1. ScAu₄Zn₃ in P4/mmm, no. 123, on the lattice of TiAu4Zn3: r²SCAN mean distance to the nearest neighbour 2.729 Å, mean distance from the Sc site to its 8 nearest neighbours 2.794 Å
2. ZnIn₄As₄S in R3m, no. 160, on the lattice of ZnIn4P4S: r²SCAN mean distance to the nearest neighbour 2.489 Å, mean distance from the As site to its 4 nearest neighbours 2.538 Å
3. MgCd4Te2Se3 in P1, on the lattice of MgZn4Te2Se3: PBEsol mean distance to the nearest neighbour 2.491 Å, mean distance from the Cd site to its 4 nearest neighbours 2.567 Å
4. TiO2-II in Pbcn, -1.5% biaxial strain in the (001) plane, other dimensions held: r²SCAN mean distance to the nearest neighbour 1.859 Å, shortest distance from Ti to its first shell of neighbours 1.859 Å, longest distance from Ti to its first shell of neighbours 2.058 Å
5. Cu2STe in P-4m2, +2.4% biaxial strain in the (100) plane, other dimensions held: r²SCAN mean distance to the nearest neighbour 2.344 Å, shortest distance from S to its first shell of neighbours 2.261 Å, longest distance from S to its first shell of neighbours 2.263 Å
6. Ta₂Li in P2₁/m, no. 11, on the lattice of Ta2Cu: r²SCAN mean distance to the nearest neighbour 2.687 Å, mean distance from the Li site to its 12 nearest neighbours 2.846 Å
7. B20 PtAl, +2.25% shear strain between [110] and [001]: r²SCAN mean distance to the nearest neighbour 2.595 Å, shortest distance from Al to its first shell of neighbours 2.589 Å, longest distance from Al to its first shell of neighbours 2.650 Å
8. Lu₃GaAlN₅ in I4mm, no. 107, on the lattice of Sc3GaAlN5: r²SCAN mean distance to the nearest neighbour 2.099 Å, mean distance from the Lu site to its 6 nearest neighbours 2.204 Å
9. ZrSiC₂ in Pmn2₁, no. 31, on the lattice of TiSiC2: r²SCAN mean distance to the nearest neighbour 1.889 Å, mean distance from the Zr site to its 4 nearest neighbours 2.122 Å
10. SrH₄O₂BrCl in Cm, no. 8: PBEsol mean distance to the nearest neighbour 1.425 Å, lattice constant b 9.261 Å, lattice constant c 4.427 Å, mean distance from Br to its 2 nearest neighbours 2.254 Å, mean distance from Cl to its 2 nearest neighbours 2.166 Å
11. HfTi₂GeO₈ in Imm2, no. 44, on the lattice of HfSn2GeO8: r²SCAN mean distance to the nearest neighbour 1.973 Å, mean distance from the Ti site to its 6 nearest neighbours 2.023 Å
12. Ra₂MgCaSe₄ in P2/m, no. 10, on the lattice of Ba2MgCaSe4: r²SCAN mean distance to the nearest neighbour 2.993 Å, mean distance from the Ra site to its 6 nearest neighbours 3.287 Å